Task: estimate the DFT-PBE result for WPt (space group P4/mmm) (-1.5% uniaxial strain along [110]) (remark: without LO-TO splitting).
Answer: ω_max(Γ) 160 cm⁻¹

Q: What does PET-OMat-S (machine-learned potential) give for Fe2PtNi5 (space group P4/mmm) (remark: without LO-TO splitting)?
A: The ω_max(Γ) is 267 cm⁻¹.

Task: estimate the PET-OMat-S (machine-learned potential) result for GaBN2 (space group R3m) (at 20 GPa) (remark: without LO-TO splitting).
Answer: ω_max(Γ) 1123 cm⁻¹

Task: estimate the SevenNet-0 (machine-learned potential) result for AlVS4 (space group Cmmm) (remark: without LO-TO splitting).
Answer: ω_max(Γ) 406 cm⁻¹

Q: What does PET-OMat-S (machine-learned potential) give for InAuSb2 (space group P3m1) (remark: without LO-TO splitting)?
A: The ω_max(Γ) is 162 cm⁻¹.

Task: estimate the r²SCAN+D4 result for Ga3AlP2As2 (space group Cm) (remark: without LO-TO splitting).
Answer: ω_max(Γ) 439 cm⁻¹

Task: estimate the MACE-MPA-0 (machine-learned potential) result for MnPdNi6 (space group P4/mmm) (remark: without LO-TO splitting).
Answer: ω_max(Γ) 243 cm⁻¹

Q: What does DFT (LDA) give for ordered Sn0.5Ge0.5O2 (space group Cmmm) (remark: without LO-TO splitting)?
A: The ω_max(Γ) is 807 cm⁻¹.